First-principles data

Within r2SCAN, the (0 0 1) orthorhombic lithium superoxide surface (terminated by half a plane of LiO2, with LiO2 beneath) is found to have an O surface-atom displacement along the outward normal, referenced to the slab center of -0.05 angstrom and a Li surface-atom displacement along the outward normal, referenced to the slab center of -0.21 angstrom.
the (0 0 1) Zr2N surface (space group P42/mnm, No. 136) (Zr2N-terminated, with Zr2N beneath) was studied in r2SCAN, where its Zr surface-atom displacement along the outward normal, referenced to the slab center equals -0.11 angstrom and its N surface-atom displacement along the outward normal, referenced to the slab center equals -0.14 angstrom.
the (1 0 -1) CuMnTe4 surface (space group P2/m, No. 10) (terminated by half a plane of Cu, with Te beneath) was studied in r2SCAN+rVV10, where its Cu surface-atom displacement along the outward normal, referenced to the slab center equals -1.04 angstrom.
the (0 0 1) Sr3La2N4 surface (space group C2/m, No. 12) (La-terminated, with N beneath) was studied in r2SCAN, where its La surface-atom displacement along the outward normal, referenced to the slab center equals -0.06 angstrom.